Simulation summary

- LaYIr4Si4 (space group P4/mmm): r²SCAN states at the Fermi level per eV per atom of its element (La 5d) 0.53, states at the Fermi level per eV per atom of its element (La 4f) 0.086, states at the Fermi level per eV per atom of its element (Y 4d) 0.55, states at the Fermi level per eV per atom of its element (Ir 5d) 0.27, states at the Fermi level per eV per atom of its element (Si 3p) 0.18